Computed values

Task: estimate the DFT (PBEsol) result for monoclinic Ru1 Si4 Zr4 (C2/m, #12) (under +2.4% shear between [010] and [001]).
Answer: calculated E_gap 0.00 eV

Q: What does RS-DDH give for C7H8N4S (P21) (-1% biaxial strain in the (001) plane)?
A: The calculated E_gap is 4.88 eV.

Task: estimate the optPBE-vdW result for monoclinic Al1 Cl6 Ni1 (C2/m, #12) (+4.5% equibiaxial strain in (100)).
Answer: calculated E_gap 0.00 eV

Task: estimate the evGW0@r2SCAN result for Sn3S5Se (R3).
Answer: calculated E_gap 2.37 eV

Task: estimate the hybrid DFT (HSE06) result for LaCrO4 (I41/a) (no spin).
Answer: calculated E_gap 0.00 eV

Q: What does PBEsol+SOC give for orthorhombic Co2 Cu1 Pt1 (Pmmm, #47)?
A: The calculated E_gap is 0.00 eV.

Q: What does HSE06+D3 give for As2S3 (P-1) (+1.5% uniaxial strain along [010], other dimensions held)?
A: The calculated E_gap is 2.83 eV.
Measurements on unstrained As2S3 (amorphous, glass) find a band gap of 2.5 eV.

Q: What does DD-r2SCANH give for triclinic C6H14P4O4Te2 (P-1, #2) (+2.4% equibiaxial strain in (001))?
A: The calculated E_gap is 1.69 eV.

Task: estimate the hybrid DFT (HSE06) result for rhombohedral Ca1 I1 N1 Sr1 (R-3m, #166).
Answer: calculated E_gap 3.12 eV

Task: estimate the hybrid DFT (HSE06) result for monoclinic Ba1 O6 Sr2 Zn3 (C2, #5).
Answer: calculated E_gap 3.82 eV

Task: estimate the DFT (r2SCAN) result for rhombohedral Ba2 La1 O6 Ta1 (R-3, #148) (at 6 gigapascals).
Answer: calculated E_gap 4.25 eV

Task: estimate the MGGAC result for orthorhombic Br3 Cs2 I1 Mg1 (Immm, #71) (at 1.5 gigapascals).
Answer: calculated E_gap 4.85 eV